strontium tin sulfide Sr$_4$SnS$_5$ (#79) by hybrid DFT (HSE06) → net magnetic moment 0.0 μB/atom
BaGeSTe (#31) by DFT (r2SCAN) → net magnetic moment 0.0 μB/atom
RhI3 (P-1) by r2SCAN+rVV10 → net magnetic moment 0.0 μB/atom
As$_3$PPdSb$_3$ (#221) by DFT (LDA) → net magnetic moment 0.0 μB/atom
CGe$_2$Y$_4$ (#139) by DFT (r2SCAN) → net magnetic moment 0.0 μB/atom
mercury uranium oxide HgUO$_3$ (#221) by r2SCAN+D4 → net magnetic moment 0.1 μB/atom
DyThSbO2 (P4/nmm) by DFT (r2SCAN) (remark: 4f moments left out) → net magnetic moment 0.0 μB/atom
palladium platinum chloride PdPtCl$_6$ (#2) by r2SCAN+rVV10 → net magnetic moment 0.0 μB/atom
potassium copper vanadium sulfide KCu$_2$VS$_4$ (#40) by DFT (r2SCAN) → net magnetic moment 0.0 μB/atom
RbIn2Ga2P2 (Immm) by DFT (r2SCAN) → net magnetic moment 0.0 μB/atom
Br$_2$ClKMg (#63) by r2SCAN+rVV10 → net magnetic moment 0.0 μB/atom
lanthanum actinium oxide LaAcO$_2$ (#123) by DFT (r2SCAN) → net magnetic moment 0.0 μB/atom